Simulation summary

a silicon vacancy near the interface between SiO2 and Si(001) in model 3 (4.8 Å deep on the Si side of interface 2, 4 Si bonds at the site) was studied in TASK (remark: one site in one model; a nearby site is lower; a lower state of another sort isn't counted; the defect moves or rebonds away from this site; the same calculation in HSE06 missed its lab check), where its transition level above valence band of Si (0/-1) equals 0.27 eV.